crystal; space group; functional; remark; bulk elastic modulus [GPa]
Mo6C5; No. 12; MACE-MPA-0 (machine-learned potential); -; 259
CsRbAs2O4; No. 26; MACE-MPA-0+D3(BJ) (machine-learned potential); -; 19
W3VO8; No. 8; PET-OMat-S (machine-learned potential); doubtful: it relaxed to a cell whose proportions differ from the given one's by over 8%; 153
Si3C2Sn; P3m1; SevenNet-0 (machine-learned potential); -; 71
Zn2Al3CrS8; R-3m; PBE; -; 86
Ge5Si9; No. 5; GFN1-xTB (tight binding); -; 80
InAuNiSn; No. 156; MACE-MPA-0 (machine-learned potential); -; 83
Ta3Nb; No. 225; PBEsol; -; 202